Simulation summary

* amorphous InGaZnO4 of low density (5.53 g/cm³), In atom (bonded to 6 O; 2.64 Å from the defect) at interstitial H (charge +1; as a hydroxyl; nearest metals Zn at 2.4 Å, In at 2.6 Å, In at 2.7 Å, Ga at 2.9 Å and In at 3.4 Å): r²SCAN (remark: not checked against measurements; a learned potential made the glass; includes a lasting rearrangement of the glass; without the cell's charged background, about 0.2 eV higher per unit of positive charge; with the core hole its sign may differ) In 1s XPS binding energy shift (initial-state approximation) referenced to the mean of all In sites in the defect-free film 0.07 eV, initial-state chemical shift of the In 1s XPS binding energy from the same atom's defect-free value -0.06 eV
* SiOCH, modeled as methylated amorphous SiO2 with 2.8 Si-CH3 and 1.4 OH per nm², reaction O-H* + Hf(NMe2)4 → O-Hf(NMe2)3* + HNMe2 (Hf(NMe2)4 = tetrakis(dimethylamido)hafnium), supercell area 1.45 nm², p_gas = 10 Pa: transition-state theory on optB88-vdW//r2SCAN+rVV10 (remark: r2SCAN+rVV10 missed its lab check on sticking probabilities; an upper limit; no saddle was found; one patch of a glass that a learned potential made; the slab may have a lower form) log10 of the reactive sticking coefficient at 250 °C 0.0